According to HSE06 hybrid DFT, the Ca_Hf-Ta_Hf associate in monoclinic HfO2 [P21/c, monoclinic] (charge 0, spin 1/2, about C1 symmetry, nucleus: Hf with 7 O at 2.03 to 2.23 Å, 3.2 Å from the atom with the most spin) (remark: this charge is never the stable one; the isotropic part lacks core polarization) has a ¹⁷⁷Hf Fermi contact hyperfine interaction of -6.07 MHz and a ¹⁷⁷Hf anisotropic hyperfine parameter b (A∥ = a + 2b) of -0.25 MHz. At the optB88-vdW//rev-vdW-DF2 level, the reaction Al(C2H5)(dmap)* → Al(C2H5)* + dmap* on Al/Cu-terminated η2-CuAl(001) (axes b < c < a) (dmap: 1-dimethylamino-2-propoxide) (remark: the same calculation in rev-vdW-DF2 missed its lab check; DFT didn't follow the whole path) shows an activation energy (Ea) relative to the adsorbed reactant state of 0.96 eV. According to HSE06 ΔSCF, a Hf atom (bonded to 5 O at 2.00 to 2.19 Å and 1 N at 2.17 Å; bonded to the added N; 1.5 Å into the amorphous HfO2 from the interface) at N on O's site with added H (charge 0; 0.9 Å into the amorphous In3GaZn2O8 from the interface) in a stack of amorphous In3GaZn2O8 with an amorphous HfO2 overlayer (remark: atoms' shifts narrowly missed their lab check; one small model of the interface; the frozen core made Hf's shifts 21% too large in test molecules) has a hafnium 4f binding energy minus its average over the interior of the amorphous HfO2 lacking the defect of -0.34 eV. According to HSE06 on r²SCAN+rVV10 geometries, rutile TiO2 with 1 B for Ti and 1 interstitial H in 16 formula units (lowest arrangement found, stress-free, space group P1) (remark: not checked against measurements; the rutile cell can't hold a distortion that may lower it) has a theoretical electronic band gap of 3.5 eV. At the r2SCAN meta-GGA level, Mg on Si's site next to P on C's site in 4H-SiC [P63mc] (in its lowest form at each charge) (remark: not checked against measurements) shows a relaxation volume of the defect with charge 0 of 17.7 Å³, a dE_f/dε for biaxial strain in the (001) plane, tension positive, q = 0 of -533 meV/%, a lowest slope of formation energy vs. tensile strain among defect orientations, uniaxial stress along [100], charge 0 of -245 meV/% and a maximum ∂E_form/∂ε over orientations, uniaxial tension along [100] with lateral relaxation, charge state 0 of -197 meV/%. According to HSE06 on r²SCAN geometries, hexagonal ZnO [P63mc, hexagonal] (B4 structure, tensile axis ∥ [10-11], uniaxial stress state) (remark: the same calculation in r2SCAN missed its lab check) has a theoretical tensile strength (estimated at the strain of the r2SCAN stress peak) of 24.8 GPa. According to LAK with a full core hole on r²SCAN geometries, an O atom (neighbours Ga at 1.84 Å (which has 4 O), Ga at 1.85 Å (4 O), Zn at 2.01 Å (4 O)) in amorphous In-Ga-Zn oxide (In:Ga:Zn = 1:1:2) (defect-free, quenched sample 7, 1 eV broadening, energy scale calibrated to ZnO's measured peak) (remark: such values missed their lab check; a learned potential made the glass) has an oxygen K-edge XAS onset (0.25 Mb cross-section threshold) of 532.38 eV, a center of gravity of the O K-edge absorption from 528 to 548 eV of 538.73 eV, an energy of the 1st of 4 peaks in the oxygen K-edge X-ray absorption spectrum of 534.6 eV, a position of the 2nd of 4 oxygen K-edge absorption peaks of 537.0 eV, an O K-edge absorption peak energy (3rd of 4 peaks) of 544.5 eV and a photon energy of the 4th of 4 absorption maxima at the oxygen K edge of 546.8 eV. According to r²SCAN-D4//ωB97X-D3(BJ), the gas-phase proton-transfer reaction Ga(C2H5)F2 + HF → GaF3 + C2H6 (remark: the same calculation in ωB97M-V missed its lab check on activation energies) has a 298 K activation enthalpy for the singlet channel measured from the separated-reactant asymptote of 26.0 kJ mol⁻¹. At the r2SCAN meta-GGA level, the substitutional Al-Mo pair (both on Cu sites) in cubic Cu [Fm-3m, cubic] (108 atoms in the defect-free supercell) (remark: not checked against measurements; may not be converged with the k-mesh; only an order of magnitude, with no vibrational entropy) shows a log₁₀ K_pair at 100 °C (dilute-limit equilibrium ratio of pair concentration to the product of isolated-solute concentrations, all per host atom) of 2.5 and a log₁₀ K_pair at 400 °C (dilute-limit equilibrium ratio of pair concentration to the product of isolated-solute concentrations, all per host atom) of 2.1. At the ωB97M-V with measured sublimation enthalpies level, the reaction Rh(acac)(cod)(g) + 67/6 O3(g) → Rh(s) + 13 CO2(g) + 19/2 H2O(g) (acac: acetylacetonate, cod: 1,5-cyclooctadiene) (remark: this method missed its lab check) shows a reaction enthalpy at 298 K of -93.72 eV. According to PBEsol (partly with r²SCAN force constants) + T-matrix and Boltzmann transport, the Mn_Si defect in diamond cubic Si (charge state +1, 2 unpaired electrons, free-carrier scattering neglected, defect concentration 1 × 10²⁰ cm⁻³) (remark: the same calculation in r2SCAN missed its lab check on dopants that give free carriers; leaves out scattering by the defect's spin or reorientation; from a small supercell, whose images affect the defect strongly; sensitive to a small gap between the defect's levels) has a lattice thermal conductivity at 300 K with a boundary scattering length of 20 nm of 11.0 W/m-K, a lattice thermal conductivity at 300 K with a boundary scattering length of 100 nm of 19.9 W/m-K and a lattice thermal conductivity at 300 K with a boundary scattering length of 1000 nm of 31.9 W/m-K. According to LAK on r²SCAN geometries, a Ga atom (bonded to 4 O; to 5 O without the defect; 1.91 Å from the defect) at an O vacancy (charge 0; the missing O was bonded to 1 Ga and 3 Zn; nearest metals Zn at 1.5 Å, Zn at 1.6 Å, Zn at 1.9 Å, Ga at 1.9 Å and Zn at 3.7 Å) in non-crystalline Ga-Zn oxide of metal composition Ga:Zn = 1:1 (remark: such values missed their lab check; a learned potential made the glass) has a ⁷¹Ga QCC (C_Q) of 14.6 MHz.